Computed values

We ran DD-PBE0 on HSE06 geometries on a phosphorus–vacancy defect pair (P_Si–Va_N) in beta-N4Si3 (q = -1, S = 1/2, 3-fold coordinated N site with a mean Si–N distance of 1.74 Å, approximate C1 symmetry) (remark: this charge is never the stable one) and found that its spin population summed over all N atoms is 0.29 electrons, its spin population summed over all P atoms is 0.22 electrons and its spin population summed over all Si atoms is 0.49 electrons.